Calculated properties

Crystal, Theory, Remark, Migration barrier of the Nb self-interstitial (along [1-20]) [eV]
Nb self-diffusion along the Σ5 (210)[001] symmetric tilt grain boundary in bcc Nb, RPBE, the same calculation in r2SCAN missed its lab check; may depend on the cell's width, 1.64